{"formula": "Y2RuAgC (yttrium ruthenium silver carbide)", "sg": "P4/mmm, #123", "case": "B-on-C substitution (BC), 1/6 substitution", "xc": "HSEsol", "density of states within about 0.4 eV of the Fermi level [states/eV per atom]": 0.397}
{"formula": "RbLiWO4 (rubidium lithium tungsten oxide)", "sg": "I-4, #82", "xc": "GGA-PBEsol", "volume [Å³ per atom]": 18.6}
{"formula": "La3FeGa3Ge2 (lanthanum iron gallium germanide)", "sg": "P-62m, #189", "case": "(10-10) facet, 12.3 Å thick film", "xc": "HSE", "remark": "doubtful: it includes the strain energy of another functional's geometry", "surface energy [J/m²]": 0.91}
{"formula": "ordered Hf0.75Ti0.25S2", "sg": "P2, #3", "case": "Lu-on-Hf substitution (LuHf) (site 2 of 3), 1/6 substitution", "xc": "GGA-PBEsol", "computed widest gap near the Fermi level [eV]": 0.466, "computed gap between filled and empty levels [eV]": 0.000}
{"formula": "Sc-Zr-Pd compound Sc4ZrPd5", "sg": "P4/mmm, #123", "case": "Mg-on-Sc substitution (MgSc) (site 2 of 2), with 25% magnesium", "xc": "HSE12", "remark": "doubtful: it relaxed to a cell whose proportions differ from the given one's by over 8%", "density of states within about 0.4 eV of the Fermi level [states/eV per atom]": 0.462}
{"formula": "Ca-Au-In compound CaAuIn", "sg": "Pnma, #62", "case": "Pb-on-In substitution (PbIn), with 25% lead", "xc": "BLYP", "density of states within about 0.4 eV of the Fermi level [states/eV per atom]": 0.479}
{"formula": "ScAlO3", "sg": "P21/m", "case": "(010) surface, 11.3 Å film", "xc": "r2SCAN+rVV10", "ionization potential [eV]": 5.64}
{"formula": "MgCd2HgSe4 (magnesium cadmium mercury selenide)", "sg": "I-42m, #121", "xc": "GGA-PBEsol", "computed widest gap near the Fermi level [eV]": 0.601, "computed gap between filled and empty levels [eV]": 0.601}